crystal  case  method  remark  ¹¹⁵In nuclear quadrupole coupling constant (C_Q) [MHz]  quadrupole asymmetry parameter η
amorphous In2O3  In atom (bonded to 6 O; 2.72 Å from the defect) at interstitial H (charge -1; as a hydroxyl; nearest metals In at 2.5 Å, In at 2.7 Å, In at 2.9 Å, In at 2.9 Å and In at 3.1 Å)  DFT-r2SCAN  such values missed their lab check, which had only other elements; a learned potential made the glass; the structure isn't a minimum in HSE06; it may ionize in a larger cell; metals trap two of the electrons, and in HSE06 such forms are almost never as stable as charge +1  -209  0.61
a-InZnO (In:Zn = 1:1)  In atom (neighbours O at 2.09, 2.11, 2.22, 2.25, 2.27 and 2.47 Å; nearest metal Zn at 3.12 Å; 3.2 Å from the defect) at interstitial H (charge +1; as a hydroxyl; nearest metals In at 2.6 Å, Zn at 2.6 Å, In at 2.6 Å, In at 2.7 Å and In at 3.2 Å)  HSE06 on r2SCAN geometries  such values missed their lab check, which had only other elements; a learned potential made the glass  317  0.86
a-InGaO (In:Ga = 2:1)  In atom (bonded to 6 O; 3.55 Å from the defect) at an O vacancy holding two H (charge 0; as two H on metals; the missing O was bonded to 2 In and 2 Ga; nearest metals Ga at 2.0 Å, Ga at 2.0 Å, In at 2.6 Å, In at 2.6 Å and Ga at 3.5 Å)  DFT-r2SCAN  such values missed their lab check, which had only other elements; a learned potential made the glass  370  0.79
a-InZnO (In:Zn = 5:1)  In atom (neighbours O at 2.04, 2.10, 2.12, 2.13 and 2.15 Å; nearest metal In at 3.19 Å; 2.6 Å from the defect) at interstitial H (charge +1; as a hydroxyl; nearest metals In at 2.6 Å, In at 2.8 Å, In at 2.9 Å, In at 2.9 Å and In at 3.1 Å)  LAK on r2SCAN geometries  such values missed their lab check, which had only other elements; a learned potential made the glass  -139  0.89